formula; space group; case; functional; result
ordered In0.5Ga0.5N; No. 26; (010) facet, 11.8 Å film; DFT (PBE); CBM depth below vacuum 4.6 eV
Co-Au compound CoAu; No. 123; (110) facet, 9.8 Å film; WC; magnetization M 0.9 Bohr magnetons per atom